First-principles data

When a defect pair of a vacancy on the silicon sublattice and an interstitial hydrogen atom ($\mathrm{V_{Si}}$–$\mathrm{H_{i}}$) in zinc-blende Si$_{0.5}$Ge$_{0.5}$ in F$\bar{4}$3m (ordered alloy, q = -3) is calculated with r²SCAN (remark: such values missed their lab check; one k-point can split like atoms by about 0.3 eV), the initial-state Ge 2p binding-energy shift from the perfect crystal (one atom 2.0 Å from the defect's centre) is -1.04 eV, the initial-state Ge 2p binding-energy shift from the perfect crystal (one atom 2.2 Å from the defect's centre) is -1.38 eV and the initial-state Ge 2p binding-energy shift from the perfect crystal (mean over 2 atoms 2.3 Å from the defect's centre) is -1.48 eV.
When substitutional osmium (OsGe) in Ge (at the experimental lattice parameters, charge state 0) is calculated with r²SCAN (remark: such values missed their lab check; one k-point can split like atoms by about 0.3 eV), the initial-state Ge 2p binding-energy shift from the perfect crystal (mean over 4 atoms 2.4 Å from the defect's centre) is -0.40 eV and the initial-state Ge 2p binding-energy shift from the perfect crystal (mean over 12 atoms 4.0 Å from the defect's centre) is -0.05 eV.